BEEF-vdW run on PtFeO2, thin film exposing the (11-20) face, about 8 Å thick (on the ordered crystal's own axes), with Co for the outermost Fe finished: work function φ = 4.97 eV
MS-B86bl run on tetragonal Fe4Pt5Pd [P4/mmm] (remark: doubtful: it includes the strain energy of another functional's geometry) finished: ΔH_f = -0.28 eV atom⁻¹
DFT (PBEsol) run on Ta4PtNi [P4/mcc] finished: elastic stiffness c33 = 457.5 GPa, elastic stiffness c44 = 103.9 GPa, Voigt-Reuss-Hill Poisson ratio ν_VRH = 0.318, longitudinal sound velocity v_l (polycrystalline) = 4.757 km/s, transverse elastic wave velocity in the polycrystal = 2.456 km/s, Debye temperature from elastic constants = 323.0 K
DFT-LDA run on B2 NiAl [Pm-3m], Re substituting for Ni, 1 in 16 finished: substitution energy E_sub = 1.50 eV
DFT (PBEsol) run on Mg7ZnSeTe7 [Pmm2] finished: atomic volume = 31.7 Å3/atom
HSE06 hybrid DFT run on trigonal CaGe2 [P-3m1], neutral germanium vacancy (V_{Ge}) (site 3 of 4), 36-atom cell finished: D(E) averaged from about 0.4 eV below to about 0.4 eV above E_F = 0.152 states/eV per atom
r2SCAN meta-GGA run on tetragonal Ba2CaPd3Bi4 [P-4m2], neutral palladium antisite on the bismuth site (Pd_{Bi}) (site 2 of 3), 30-atom cell, from the pure elements finished: formation energy = 0.89 eV
optPBE-vdW run on rhombohedral Co2ZnSn4 [R-3m] finished: D(E) averaged from about 0.2 eV below to about 0.2 eV above E_F = 0.509 states/eV per atom